1. wurtzite AlN with Be on 25% of the cation sites and Hf on 25% of the cation sites, stress-free, one quasi-random Al24Be12Hf12N48 cell, lowest unconstrained path found for polarization reversal in 48 formula units: r2SCAN meta-GGA (remark: not checked against measurements) switching barrier 49.8 meV per formula unit
2. polar o-ZrO$_2$ co-doped on the cation sublattice with Ge (6.25%) and Ti (6.25%), stress-free, single Zr$_{28}$Ge$_2$Ti$_2$O$_{64}$ special quasirandom structure, collective polarization reversal through the Pbcm intermediate with oxygen crossing the cation planes: GGA-PBEsol (remark: not checked against measurements; the polar phase is strongly distorted) switching barrier 128.8 meV per formula unit, energy of the reversed state relative to the start, with the dopants left in place 0.1 meV per formula unit, spontaneous polarization (half the charge switched along c) 81.1 μC/cm²
3. polar orthorhombic (Pca21) HfO$_2$ with Na on 6.25% of the cation sites and compensating vacancies on 4.69% of the O sites, stress-free, single Hf$_{30}$Na$_2$O$_{61}$ special quasirandom structure, collective polarization reversal through the Pbcm intermediate with oxygen crossing the cation planes: r2SCAN+rVV10 (remark: not checked against measurements) switching barrier 182.0 meV per formula unit, energy of the reversed state relative to the start, with the dopants left in place 18.3 meV per formula unit, spontaneous polarization (half the charge switched along c) 67.8 μC/cm²
4. Mg-Ta co-doped wurtzite GaN with 8.33% Mg and 4.17% Ta on the cation sites, zero external stress, single Ga$_{42}$Mg$_4$Ta$_2$N$_{48}$ SQS cell, lowest-lying free (unconstrained) switching path found, 48-f.u. cell: GGA-PBEsol (remark: not checked against measurements) switching barrier 104.2 meV per formula unit
5. ZrO$_2$:(V,N) in the polar Pca2₁ phase, 6.25% cation-site V and 3.12% anion-site N, zero pressure, single Zr$_{30}$V$_2$O$_{62}$N$_2$ SQS realization, uniform (no nucleation or domain walls) switching through the tetragonal phase: DFT-LDA (remark: not checked against measurements) switching barrier 45.5 meV per formula unit, energy of the reversed state relative to the start, with the dopants left in place 10.7 meV per formula unit, spontaneous polarization (half the charge switched along c) 52.6 μC/cm²
6. Ga-Gd co-doped wurtzite AlN with 4.17% Ga and 4.17% Gd on the cation sites, zero external stress, single Al$_{44}$Ga$_2$Gd$_2$N$_{48}$ SQS cell, lowest-lying free (unconstrained) switching path found, 48-f.u. cell: DFT-LDA (remark: not checked against measurements) switching barrier 88.4 meV per formula unit
7. Hf$_{0.5}$Zr$_{0.5}$O$_2$:(Sc,H) in the polar Pca2₁ phase, 6.25% cation-site Sc and 3.12% anion-site H, zero pressure, single Hf$_{15}$Zr$_{15}$Sc$_2$O$_{62}$H$_2$ SQS realization, uniform (no nucleation or domain walls) switching through the tetragonal phase: DFT-LDA (remark: not checked against measurements) switching barrier 52.6 meV per formula unit, energy of the reversed state relative to the start, with the dopants left in place 7.4 meV per formula unit, spontaneous polarization (half the charge switched along c) 53.8 μC/cm²
8. Sr-Ge co-doped wurtzite AlN with 8.33% Sr and 8.33% Ge on the cation sites, zero external stress, single Al$_{40}$Sr$_4$Ge$_4$N$_{48}$ SQS cell, lowest-lying free (unconstrained) switching path found, 48-f.u. cell: r2SCAN+rVV10 (remark: not checked against measurements) switching barrier 80.4 meV per formula unit
9. polar orthorhombic (Pca21) HfO2 with Y on 6.25% of the cation sites and compensating vacancies on 1.56% of the O sites, (111) film at 0% biaxial strain, one quasi-random Hf30Y2O63 cell, uniform polarization reversal through the tetragonal structure: r2SCAN+rVV10 (remark: not checked against measurements) switching barrier 68.9 meV per formula unit, energy of the reversed state relative to the start, with the dopants left in place 17.9 meV per formula unit, spontaneous polarization (half the charge switched along c) 49.0 μC/cm², spontaneous polarization (normal to the film) 28.5 μC/cm²
10. polar orthorhombic (Pca21) HfO$_2$ with La on 6.25% of the cation sites and compensating vacancies on 1.56% of the O sites, (111) layer under equibiaxial strain of 0%, one Hf$_{30}$La$_2$O$_{63}$ special quasi-random cell, domain-wall-free polarization reversal through the tetragonal phase: DFT-LDA (remark: not checked against measurements; the tetragonal structure is distorted) switching barrier 66.1 meV per formula unit, energy of the reversed state relative to the start, with the dopants left in place 44.0 meV per formula unit, spontaneous polarization (half the charge switched along c) 50.3 μC/cm²
11. Ce-alloyed polar Pca2₁ HfO$_2$ with Ce on 12.5% of cation sites, (111) layer under equibiaxial strain of +2%, one Hf$_{28}$Ce$_4$O$_{64}$ special quasi-random cell, domain-wall-free polarization reversal through the tetragonal phase: HSE06 on r2SCAN+rVV10 geometries (remark: not checked against measurements) switching barrier 44.1 meV per formula unit
12. Ca-Si co-doped wurtzite AlN with 16.7% Ca and 16.7% Si on the cation sites, (0001) layer, +3% biaxial strain, one quasi-random Al$_{32}$Ca$_8$Si$_8$N$_{48}$ structure, lowest polarization-inversion path found with no constraint on the path, 48 formula units: GGA-PBEsol (remark: not checked against measurements) switching barrier 54.8 meV per formula unit
13. polar orthorhombic (Pca21) ZrO2 with Y on 6.25% of the cation sites and V on 6.25% of the cation sites, stress-free, one quasi-random Zr28Y2V2O64 cell, lowest unconstrained path found for polarization reversal in 32 formula units: HSE06 on r2SCAN+rVV10 geometries (remark: not checked against measurements; the path passes a structure below both polar states; its saddle is one of uniform reversal) switching barrier 0.2 meV per formula unit
14. Mg-Si co-doped wurtzite AlN with 8.33% Mg and 8.33% Si on the cation sites, (0001) epitaxial film, biaxial strain of -2%, alloy modelled by one Al$_{40}$Mg$_4$Si$_4$N$_{48}$ SQS, spatially uniform P reversal passing through hexagonal BN-like layers: r2SCAN+rVV10 (remark: not checked against measurements) switching barrier 581.4 meV per formula unit, energy of the reversed state relative to the start, with the dopants left in place 2.1 meV per formula unit, spontaneous polarization (half the charge switched along c) 144.9 μC/cm²
15. polar orthorhombic (Pca21) HfO$_2$ with Ba on 6.25% of the cation sites and compensating vacancies on 3.12% of the O sites, ε = -2% (biaxial), (111) film, Hf$_{30}$Ba$_2$O$_{62}$ SQS supercell, uniform P reversal, oxygen moving across the cation planes via a Pbcm structure: r2SCAN meta-GGA (remark: not checked against measurements) switching barrier 130.4 meV per formula unit, energy of the reversed state relative to the start, with the dopants left in place -3.4 meV per formula unit, spontaneous polarization (half the charge switched along c) 61.0 μC/cm²
16. Mg-Ta co-doped wurtzite AlN with 25% Mg and 12.5% Ta on the cation sites, (0001) layer, -3% biaxial strain, one quasi-random Al$_{30}$Mg$_{12}$Ta$_6$N$_{48}$ structure, lowest polarization-inversion path found with no constraint on the path, 48 formula units: HSE06 on r2SCAN+rVV10 geometries (remark: not checked against measurements) switching barrier 73.2 meV per formula unit
17. polar orthorhombic (Pca21) ZrO$_2$ with Sc on 12.5% of the cation sites and compensating vacancies on 3.12% of the O sites, (001) layer, +2% biaxial strain, one quasi-random Zr$_{28}$Sc$_4$O$_{62}$ structure, lowest polarization-inversion path found with no constraint on the path, 32 formula units: r2SCAN+rVV10 (remark: not checked against measurements; the polar phase is strongly distorted; its saddle is one of uniform reversal) switching barrier 13.5 meV per formula unit
18. polar o-Hf$_{0.5}$Zr$_{0.5}$O$_2$ co-doped on the cation sublattice with Ge (3.12%) and Ce (3.12%), zero pressure, single Hf$_{15}$Zr$_{15}$GeCeO$_{64}$ SQS realization, uniform (no nucleation or domain walls) switching through the tetragonal phase: GGA-PBEsol (remark: not checked against measurements) switching barrier 33.2 meV per formula unit, energy of the reversed state relative to the start, with the dopants left in place -4.6 meV per formula unit, spontaneous polarization (half the charge switched along c) 49.1 μC/cm²
19. substoichiometric polar Pca2_1 Hf$_{0.5}$Zr$_{0.5}$O$_2$ with uncompensated oxygen vacancies occupying 3.12% of the O sublattice, 0% biaxially strained (111) film, disorder represented by a single Hf$_{16}$Zr$_{16}$O$_{62}$ SQS, concerted polarization flip, polar and spacer layers exchanging roles: HSE06 on r2SCAN+rVV10 geometries (remark: not checked against measurements) switching barrier 61.0 meV per formula unit
20. polar orthorhombic (Pca21) ZrO$_2$ with Ho on 6.25% of the cation sites and compensating vacancies on 1.56% of the O sites, zero external stress, one special quasi-random Zr$_{30}$Ho$_2$O$_{63}$ cell, domain-wall-free switching with interchange of the spacer and polar layers: GGA-PBEsol (remark: not checked against measurements) switching barrier 32.6 meV per formula unit, energy of the reversed state relative to the start, with the dopants left in place 16.0 meV per formula unit, spontaneous polarization (half the charge switched along c) 48.3 μC/cm²
21. polar orthorhombic (Pca21) Hf0.5Zr0.5O2 with Sr on 6.25% of the cation sites and compensating vacancies on 3.12% of the O sites, (111) film at 0% biaxial strain, one quasi-random Hf15Zr15Sr2O62 cell, uniform polarization reversal with the polar and spacer layers swapping roles: r2SCAN meta-GGA (remark: not checked against measurements) switching barrier 56.0 meV per formula unit, energy of the reversed state relative to the start, with the dopants left in place 51.4 meV per formula unit, spontaneous polarization (half the charge switched along c) 41.3 μC/cm²
22. wurtzite ZnO with 25% Cd on the cation sublattice, (0001) epitaxial film, biaxial strain of -2%, alloy modelled by one Zn$_{36}$Cd$_{12}$O$_{48}$ SQS, spatially uniform P reversal passing through hexagonal BN-like layers: GGA-PBEsol (remark: not checked against measurements) switching barrier 301.4 meV per formula unit, energy of the reversed state relative to the start, with the dopants left in place 0.7 meV per formula unit
23. polar orthorhombic (Pca21) Hf$_{0.5}$Zr$_{0.5}$O$_2$ with Er on 6.25% of the cation sites and compensating vacancies on 1.56% of the O sites, ε = -2% (biaxial), (111) film, Hf$_{15}$Zr$_{15}$Er$_2$O$_{63}$ SQS supercell, uniform P reversal, oxygen moving across the cation planes via a Pbcm structure: HSE06 on r2SCAN+rVV10 geometries (remark: not checked against measurements) switching barrier 163.5 meV per formula unit
24. polar orthorhombic (Pca21) ZrO$_2$ with Lu on 6.25% of the cation sites and compensating vacancies on 1.56% of the O sites, ε = 0% (biaxial), (111) film, Zr$_{30}$Lu$_2$O$_{63}$ SQS supercell, uniform P reversal, oxygen moving across the cation planes via a Pbcm structure: HSE06 on r2SCAN+rVV10 geometries (remark: not checked against measurements) switching barrier 168.4 meV per formula unit
25. polar orthorhombic (Pca21) Hf$_{0.75}$Zr$_{0.25}$O$_2$ with Y on 12.5% of the cation sites and compensating vacancies on 3.12% of the O sites, zero pressure, single Hf$_{21}$Zr$_7$Y$_4$O$_{62}$ SQS realization, uniform (no nucleation or domain walls) switching through the tetragonal phase: GGA-PBEsol (remark: not checked against measurements) switching barrier 32.7 meV per formula unit, energy of the reversed state relative to the start, with the dopants left in place 30.0 meV per formula unit, spontaneous polarization (half the charge switched along c) 37.5 μC/cm²
26. Ti-alloyed polar Pca2₁ HfO$_2$ with Ti on 12.5% of cation sites, ε = 0% (biaxial), (001) film, Hf$_{28}$Ti$_4$O$_{64}$ SQS supercell, uniform P reversal, oxygen moving across the cation planes via a Pbcm structure: r2SCAN+rVV10 (remark: not checked against measurements) switching barrier 138.2 meV per formula unit, energy of the reversed state relative to the start, with the dopants left in place -0.1 meV per formula unit, spontaneous polarization (half the charge switched along c) 69.8 μC/cm²
27. polar orthorhombic (Pca21) Hf$_{0.5}$Zr$_{0.5}$O$_2$ with Gd on 12.5% of the cation sites and compensating vacancies on 3.12% of the O sites, ε = 0% (biaxial), (001) film, Hf$_{14}$Zr$_{14}$Gd$_4$O$_{62}$ SQS supercell, uniform P reversal, oxygen moving across the cation planes via a Pbcm structure: HSE06 on r2SCAN+rVV10 geometries (remark: not checked against measurements) switching barrier 190.2 meV per formula unit
28. polar orthorhombic (Pca2_1) Hf$_{0.5}$Zr$_{0.5}$O$_2$, La on 3.12% of cation sites, Gd on 3.12% of cation sites, compensating O vacancies on 1.56% of O sites, zero external stress, one special quasi-random Hf$_{15}$Zr$_{15}$LaGdO$_{63}$ cell, domain-wall-free switching with interchange of the spacer and polar layers: r2SCAN meta-GGA (remark: not checked against measurements) switching barrier 51.5 meV per formula unit, energy of the reversed state relative to the start, with the dopants left in place 14.7 meV per formula unit, spontaneous polarization (half the charge switched along c) 45.9 μC/cm²
29. polar o-ZrO$_2$ co-doped on the cation sublattice with Mg (3.12%) and Mo (3.12%), zero external stress, one special quasi-random Zr$_{30}$MgMoO$_{64}$ cell, domain-wall-free switching with interchange of the spacer and polar layers: r2SCAN+rVV10 (remark: not checked against measurements; the band's highest image may be no saddle; another path to the same state is lower) switching barrier 87.5 meV per formula unit
30. Zn-Si co-doped wurtzite AlN with 16.7% Zn and 16.7% Si on the cation sites, (0001) layer, +3% biaxial strain, one quasi-random Al$_{32}$Zn$_8$Si$_8$N$_{48}$ structure, lowest polarization-inversion path found with no constraint on the path, 48 formula units: GGA-PBEsol (remark: not checked against measurements) switching barrier 75.4 meV per formula unit
31. wurtzite Al0.67Sc0.33N with Ca on 4.17% of the cation sites and Hf on 4.17% of the cation sites, stress-free, one quasi-random Al28Sc16Hf2Ca2N48 cell, uniform polarization reversal through the layered hexagonal structure: r2SCAN+rVV10 (remark: not checked against measurements) switching barrier 64.7 meV per formula unit, energy of the reversed state relative to the start, with the dopants left in place 12.7 meV per formula unit, spontaneous polarization (half the charge switched along c) 103.3 μC/cm²
32. wurtzite BeO, stress-free, uniform polarization reversal through the layered hexagonal structure: r2SCAN+rVV10 (remark: not checked against measurements; the saddle didn't fully converge; the band's highest image may be no saddle) switching barrier 302.8 meV per formula unit